DFT results

[HSE06 hybrid DFT] ZnBaO2 (Cmcm), biaxially strained by -1.5% in the (001) plane (remark: doubtful: two programs disagree under PBEsol): shortest distance from Ba to its first shell of neighbours = 2.720 Å